DFT results

otherwise H-terminated Si0.75Ge0.25(001)-(2×1), reaction SiH2Cl2(g) → SiH2Cl* + Cl* (dissociative adsorption) at the two atoms of one dimer (bare Si and bare Si), 2.41 nm² simulation cell
functional: HSE06-D3(BJ)//r2SCAN+rVV10
remark: r2SCAN+rVV10 missed its lab check on barriers; one random arrangement of the alloy
activation energy with respect to the adsorbed reactant: 0.02 eV
transition-state energy relative to the separated reactants: -0.50 eV
reverse activation barrier Ea(rev): 2.07 eV
overall kinetic barrier (largest cumulative energy climb between any state and a later one): 0.02 eV